r²SCANh run on Ge1 O40 Sn15 Zn8 (space group Cm) finished: magnetic moment per atom = 0.00 Bohr magnetons per atom
DFT-r2SCAN run on C1 N1 (space group R3̄m) finished: magnetic moment per atom = 0.00 Bohr magnetons per atom
DFT-r2SCAN run on Ca1 Ga1 Li1 N2 (space group P2₁/c) finished: magnetic moment per atom = 0.00 Bohr magnetons per atom
DFT-r2SCAN run on La1 O6 Ta1 Ti1 (space group Pna2₁) finished: magnetic moment per atom = 0.00 Bohr magnetons per atom